Computed values

rev-vdW-DF2 predicts that dissociation of adsorbed SiBr2Cl2 into SiBrCl2* and Br* on Si-terminated Mo5Si3(110) (remark: DFT didn't follow the whole path) has a TS Si···Br distance (bond cleavage) of 2.68 Å, a TS imaginary mode frequency with a frozen slab (absolute value) of 48 cm-1, a Q_ads^TS (Bader, net) of -0.37 e and a ZPE correction to Ea,fwd of -0.03 eV.
r2SCAN-D4//ωB97X-D3(BJ) gives the loss of O⁻ from P(O)H on gas-phase electron attachment to leave neutral PH (remark: not checked against measurements) a minimum energy thermochemically required for the reaction at 0 K of 4.18 eV.
B2GP-PLYP-D3(BJ)//ωB97X-D3(BJ) gives the gas-phase dissociative ionization e⁻ + TaCl4(OtBu) → TaCl3(OtBu)⁺ + Cl + 2 e⁻ (remark: not checked against measurements) a minimum energy thermochemically required for the reaction at 0 K of 10.06 eV.
HSE06 on r2SCAN geometries predicts that an O atom (bonded to 2 Ga and 2 Zn; 3.72 Å from the defect) at interstitial H (charge +1; as a hydroxyl; nearest metals Ga at 2.4 Å, Zn at 2.4 Å, In at 3.1 Å, Ga at 3.3 Å and Ga at 3.3 Å) in low-density a-InGaZnO4 model with ρ = 5.24 g·cm⁻³ (remark: such values missed their lab check; a learned potential made the glass) has a ¹⁷O NMR quadrupolar coupling parameter C_Q of 3.85 MHz.
rev-vdW-DF2 on r2SCAN+rVV10 geometries gives the reaction Si-H + H2 → Si-H + H2 of one molecule with one Si-H bond in hydrogenated amorphous silicon nitride (SiN:H) with 20% H (modelled as Si44N62H26) (at one 1.47 Å bond picked for a low product, with the attacked Si bonded to 1 H and 3 N, and the leaving H to 1 Si) (remark: the same calculation in r2SCAN+rVV10 missed its lab check on reaction energies; the glass is a bond-switching model; an exchange, so it measures only a rearrangement of the glass) a ΔE_rxn (vs. free molecule + empty glass, by-product removed to the gas phase, negative = favourable) of 0.00 eV.
a mean-field microkinetic model on r2SCAN+rVV10//rev-vdW-DF2 (worse than guessing on published processes) gives thermal ALD of Ru on the Ru(0001) surface from bis(ethylcyclopentadienyl)ruthenium(II) and (CH3)3CNH2 (doses: 10 Pa for 2 s then 100 Pa for 10 s, with 5 s purges) (remark: this model missed its lab check; the model has no sink for the precursor's carbon, so any that stays limits growth; no growth of Ru, with solid C favoured; that may be false, as this functional puts deposition too far uphill) a net growth per cycle (GPC) of Ru at 100 °C of 0.00 atoms/nm², a net growth per cycle (GPC) of Ru at 200 °C of 0.00 atoms/nm², a net growth per cycle (GPC) of Ru at 300 °C of 0.00 atoms/nm² and a net growth per cycle (GPC) of Ru at 400 °C of 0.00 atoms/nm².
rev-vdW-DF2 predicts that CH3CHCH2 adsorbed on Rh(111) already carrying 4.0 CH3C adsorbates per square nanometre (1.01 nm² of surface per periodic cell) (remark: this method missed its lab check on clean surfaces) has an adsorption energy (negative values indicate binding) of -1.07 eV and a coverage-induced change in adsorption energy from the clean surface (positive if weaker) of 0.21 eV.
collision theory for hard spheres 5 Å across gives the gas-phase formation of Ir(CH3)Cl2 and Al(CH3)2Cl from IrCl3 and Al(CH3)3 via ligand exchange (remark: not checked against measurements; no saddle was found, and the real rate may be far lower) a decadic logarithm of an upper limit on the reaction rate constant in cm³ per molecule per second at 100 °C in the high-pressure limit of -9.5, a decadic logarithm of an upper limit on the reaction rate constant in cm³ per molecule per second at 200 °C in the high-pressure limit of -9.5, a decadic logarithm of an upper limit on the reaction rate constant in cm³ per molecule per second at 300 °C in the high-pressure limit of -9.4 and a decadic logarithm of an upper limit on the reaction rate constant in cm³ per molecule per second at 400 °C in the high-pressure limit of -9.4.
r2SCAN+rVV10 gives MoF6 adsorbed on a full inhibitor layer of acetylacetone (enol) (bound by Hacac → C5H7O2* + ½ H2; 2.7 per nm²), less one molecule per cell, on bare W(110) (1.48 nm² cell) (remark: not checked against measurements) an energy of molecular adsorption, with negative values meaning bound of -3.96 eV.
PBEsol on rescaled r2SCAN geometries predicts that interstitial C in TiSi [Pnma] (most stable site, C taken from diamond) (remark: not checked against measurements) has an energy of solution ΔE_sol (ZPE not included) of 1.56 eV.
ωB97M-V//PBE0-D3(BJ) predicts that the gas-phase reaction Al(CH3CH(CH3)O)(N(CH3)2)2 → AlH(CH3CH(CH3)O)(N(CH3)2) + CH3NCH2 (remark: this method missed its lab check on main-group barriers) has an activation enthalpy at 298 K (one step) of 178.7 kJ mol⁻¹.
RPBE//rev-vdW-DF2 gives CF3C(O)O* dissociation into CF3* and CO2* on Ir(211) (remark: not checked against measurements) a ΔE_rxn (species adsorbed separately) of 0.11 eV.
r²SCAN predicts that an In atom (neighbours O at 2.15, 2.15, 2.15 and 2.31 Å; H at 2.19 Å; nearest metal Ga at 2.89 Å; 1.83 Å from the defect) at an O vacancy holding one H (charge 0; as H on metal; the missing O was bonded to 1 In, 2 Ga and 1 Zn; nearest metals In at 1.8 Å, Ga at 2.0 Å, Zn at 2.2 Å, Ga at 2.5 Å and Ga at 3.5 Å) in In-Ga-Zn oxide (amorphous, 3:2:1 metal atomic ratio) (remark: a learned potential made the glass; it may ionize in a larger cell; this form is never the stable one in HSE06) has a site-projected s spin magnetisation (PAW sphere) of 0.040 electrons, an on-site p spin magnetisation within the PAW radius of 0.030 electrons and a d-orbital spin population in the atom's PAW sphere of 0.010 electrons.
r2SCAN on HSE06 geometries predicts that O_C–O_C in 4H-SiC [P63mc, hexagonal] (4H polytype, charge -1, spin 1/2, on the hexagonal site of C and the hexagonal site of C, about C1 symmetry, nucleus: Si with 1 O at 1.86 Å and 3 C at 1.92 to 1.94 Å, with the most spin) has a N↑ − N↓ in the atom's Voronoi cell of 0.238 electrons.
ωB97M-V/SMD//B3LYP-D4 gives the reaction HF + Si(OH)3(SnH3) → SiF(OH)3 + SnH4 in aqueous solution (1 mol dm⁻³ in pure water, undissociated forms, no explicit solvent) (remark: checked against only a few measurements; the continuum hydrates HF too weakly) a free energy of reaction ΔGr (T = 25 °C) of -141.9 kJ mol⁻¹ and an electronic energy difference ΔEel (products minus reactants) of -131.6 kJ mol⁻¹.
r2SCAN+rVV10//rev-vdW-DF2 predicts that the reaction Cu(C2H5)* → Cu* + C2H5* on Al-terminated θ-CuAl2(001) (remark: this method puts whole depositions too far uphill; the surface itself rearranges) has a ΔE_rxn (species adsorbed separately) of -0.23 eV.
ωB97M-V//ωB97X-D3(BJ) gives gaseous MgH2 (name: magnesium dihydride) a H 1s contribution to the hole orbital after ionisation without geometry relaxation of 95 %, a contribution from outside the free atoms' occupied shells to the orbital emptied by vertical ionisation of 5 % and an rms radius of the hole orbital for vertical ionization of 1.9 Å.
HSE06-D3(BJ)//r2SCAN+rVV10 gives the ligand transfer F* + Si(CH3)4 → CH3* + SiF(CH3)3, which hands CH3 to a top Zn atom (originally bonded to 5 F) on ZnF2(110) (1.65 nm² cell) (remark: r2SCAN+rVV10 missed its lab check on barriers) an intrinsic activation energy (relative to the adsorbed reactant) of 1.87 eV, a relative energy of the transition state, with the separated reactants as zero of 0.97 eV, a backward barrier from the adsorbed product state of 1.41 eV and an overall barrier height with desorption, max(Ej − Ei) for state j after state i of 1.87 eV.
r2SCAN-D4/SMD//B3LYP-D4 predicts that the aqueous cleavage of the Si-O bond of Si(CH3)(OH)2-OSiH3 (a cluster model of a low-k organosilicate) by water (helped by HF) (3 further explicit waters, etchant at 1 mol/L, direct path with no adduct) (remark: this method missed its lab check) has a complexation free energy at 25 °C (reactant complex minus separated reactants) of 13.9 kJ mol⁻¹, a G(TS) − G(separated reactants) at 25 °C for forming Si-O, breaking Si-O and transferring 5 H of 83.0 kJ mol⁻¹ and a Gibbs free energy change from the separated reactants to the product complex at 25 °C of 29.0 kJ mol⁻¹.
r2SCAN + Landauer transport gives interstitial carbon impurity at the Σ17 asymmetric grain boundary (1 -5 5)/(-7 -1 1) in body-centred cubic molybdenum, misorientation angle 61.9° (position 27 in the MLIP stability order of 64 sites (most stable = 1), coverage of 0.71 solute atoms per nm²) (remark: this method missed its lab check on pure metals' clean boundaries) a segregation-induced change in GB specific resistance of -0.011 fΩ m², a Sharvin-corrected specific resistance of 0.941 fΩ m², an average electron reflection coefficient, incident from the (1 -5 5) grain of 51.8 %, an average electron reflection coefficient, incident from the (-7 -1 1) grain of 54.4 % and a ballistic Landauer conductance per unit area of 0.5642 ×10¹⁵ S/m².
r²SCAN gives Ni on Si's site in zinc-blende SiGe [F-43m] (an ordered alloy, net spin 2 μB at charge 0 and 1 μB at charge -1) (remark: the same atoms are lower as another defect; the spin is unsure; this method missed its lab check) an acceptor ionization energy (0/-) of 0.37 eV and an acceptor level (0/-) below Ec of 0.41 eV.
CCSD(T)//PBE0-D3(BJ) gives the gas-phase reaction Ru(CO)3 → Ru(CO)2 + CO (remark: a ground state's spin is unsure) a BDE at 298 K of 151.8 kJ mol⁻¹.
LAK on r2SCAN geometries gives an In atom (neighbours O at 2.08, 2.10, 2.13, 2.21, 2.35 and 2.56 Å; nearest metal Zn at 3.08 Å; 3.9 Å from the defect) at interstitial H (charge 0; as H on metal; nearest metals Zn at 1.7 Å, Zn at 1.9 Å, Zn at 2.7 Å, In at 3.0 Å and Zn at 3.1 Å) in In-Ga-Zn oxide (amorphous, 3:1:2 metal atomic ratio) (remark: a learned potential made the glass; the structure isn't a minimum in HSE06; the isotropic part lacks core polarization; this form is never the stable one in HSE06) an isotropic hyperfine interaction with the indium-115 nucleus of 63.6 MHz, a principal value of A(¹¹⁵In) with the smallest magnitude of 57.9 MHz, a ¹¹⁵In hyperfine coupling tensor principal component (intermediate in magnitude) of 58.4 MHz and a strongest principal hyperfine coupling to the indium-115 nucleus of 74.6 MHz.
rev-vdW-DF2 predicts that CH3CH(CH3)CH(CH3)CH3 adsorbed on Al-terminated RuAl(100) (remark: this method missed its lab check) has an adsorption energy (negative values indicate binding) of -0.50 eV and a formation energy ΔEf with respect to gaseous CH4 and H2 of 2.67 eV.